## Bi4Sb2SeTe8, neutral point defect Se_Sb in a sheet, 30-atom cell, from the pure elements
PBEsol+D3(BJ) results
remark: doubtful: it includes the strain energy of another functional's geometry
formation energy E_f: 1.3 eV

## Nb10Ga3Sn3 (P1), neutral Nb vacancy (next to 1 Ga, 2 Nb and 3 Sn), 32-atom cell, from the pure elements
BEEF-vdW results
remark: doubtful: it includes the strain energy of another functional's geometry
formation energy E_f: 1.7 eV

## Ag5Cu4 (I4mm), neutral Ag vacancy (site 4 of 5), 36-atom cell, Ag-rich
DFT-PBEsol results
remark: doubtful: it relaxed to a cell whose proportions differ from the given one's by over 8%
formation energy E_f: 1.1 eV

## ScCo2In (P4/mmm), neutral Co vacancy, 32-atom cell, from the pure elements
DFT-r2SCAN results
formation energy E_f: 0.4 eV

## Cd5ZnS4Se2 (P3m1, No. 156), neutral point defect V_S (site 1 of 4), 36-atom cell, from the pure elements
BLYP results
remark: doubtful: it includes the strain energy of another functional's geometry
formation energy E_f: 2.2 eV

## CaMgTi2O6 (R3, No. 146), neutral point defect V_Ca, 40-atom cell, from the pure elements
DFT-r2SCAN results
formation energy E_f: 10.1 eV

## CaMgGe (P4/nmm), neutral Mg vacancy, 48-atom cell, from the pure elements
DFT-r2SCAN results
remark: doubtful
formation energy E_f: 1.6 eV

## TaRu3 (P63/mmc, No. 194), neutral point defect V_Ru, 24-atom cell, Ru-rich
DFT-PBEsol results
formation energy E_f: 2.4 eV

## Ni3Si4 (P-1, No. 2), neutral point defect V_Ni (10-fold site), 35-atom cell, Ni-rich
DFT-PBEsol results
formation energy E_f: 1.7 eV

## YAgAl2 (C2/m, No. 12), neutral point defect V_Al, 36-atom cell, from the pure elements
PET-MAD-S 1.6 (machine-learned potential) results
formation energy E_f: 1.7 eV

## TiNi4Au (F-43m, No. 216), neutral point defect V_Au, 24-atom cell, from the pure elements
DFT (LDA) results
remark: doubtful: it includes the strain energy of another functional's geometry
formation energy E_f: 3.0 eV

## Ti4ZnInO2 (P-6m2, No. 187), neutral point defect Zn_Ti (site 2 of 2), 32-atom cell, from the pure elements
DFT (LDA) results
remark: doubtful: it includes the strain energy of another functional's geometry
formation energy E_f: 1.1 eV

## CdZn5SSe5 (P3m1, No. 156), neutral point defect V_Zn (site 5 of 5), 36-atom cell, from the pure elements
r2SCAN+D3(BJ) results
formation energy E_f: 4.0 eV

## ScHfTaO6 (P42nm, No. 102), neutral point defect V_Ta, 36-atom cell, from the pure elements
optB88-vdW results
remark: doubtful: it includes the strain energy of another functional's geometry
formation energy E_f: 18.1 eV

## Al4GeSiO10 (Amm2, No. 38), neutral point defect V_O (site 5 of 6), 48-atom cell, from the pure elements
LAK results
remark: doubtful: it includes the strain energy of another functional's geometry
formation energy E_f: 5.3 eV

## Zr5TiZn6 (Cmmm), neutral Ti-on-Zn antisite (next to 1 Ti, 6 Zn and 7 Zr), 36-atom cell, from the pure elements
DFT-HSE06 results
remark: doubtful: it includes the strain energy of another functional's geometry
formation energy E_f: 1.4 eV